First-principles data

Calculations on Li<sub>2</sub>In<sub>4</sub>GaAlSb<sub>4</sub>Te<sub>4</sub>(110) surface (P-42m) with r²SCAN+rVV10 (remark: may be polar) yield a surface energy per unit area of 0.57 J m⁻².

Calculations on the (010) surface plane of BaNiO2 (Pnma, #62) (non-spin-polarized) with r²SCAN+rVV10 yield a surface energy per unit area of 0.91 J m⁻².

With r2SCAN meta-GGA, we obtain for the (201) surface of calcium vanadium oxide (Ca<sub>2</sub>VO<sub>4</sub>) (Pbam) a surface energy per unit area of 0.68 J m⁻².

Calculations on the (2-1-11) surface of Al(NH3)PO4 (P3) with r²SCAN+D4 yield a surface energy per unit area of 1.07 J m⁻².

Calculations on the (021) surface of Sr-Ag-Sn compound Sr<sub>2</sub>Ag<sub>5</sub>Sn<sub>3</sub> (Ibam) with r2SCAN meta-GGA yield a surface energy per unit area of 0.75 J m⁻².

Calculations on the (010) surface of copper platinum iodide (Cu<sub>2</sub>PtI<sub>3</sub>) (Imm2) with r2SCAN meta-GGA yield a surface energy per unit area of 0.08 J m⁻².

Calculations on Ag<sub>6</sub>As<sub>4</sub>O<sub>13</sub>F(110) surface (Cm) with r2SCAN meta-GGA yield a surface energy per unit area of 0.37 J m⁻².

With r2SCAN meta-GGA, we obtain for the (110) surface of AlSbO4 (P-421m) a surface energy per unit area of 1.38 J m⁻².

Calculations on the (111) surface of half-Heusler LiMgSb (F-43m) with r²SCAN+rVV10 (remark: perhaps lowered by a distortion) yield a surface energy per unit area of 0.12 J m⁻².

With DFT (PBEsol), we obtain for discandium carbide(10-13) surface (P-3m1) a surface energy per unit area of 1.63 J m⁻².

With r²SCAN+rVV10, we obtain for CsVO<sub>2</sub>Cl<sub>2</sub>(100) surface (Pnma) a surface energy per unit area of 0.18 J m⁻².

With r2SCAN meta-GGA, we obtain for chalcopyrite zinc tin nitride(110) surface a surface energy per unit area of 1.69 J m⁻².